## W(Cl) Σ3 (112)/[1$\bar{1}$0] symmetric tilt grain boundary, bcc W host with Cl at the boundary, one solute atom per 0.74 nm²
DFT-r2SCAN results
remark: not checked against measurements
segregation energy to the free surface, referenced to a substitutional solute in bulk W, most favourable site on either fracture surface (negative favours segregation): -7.97 eV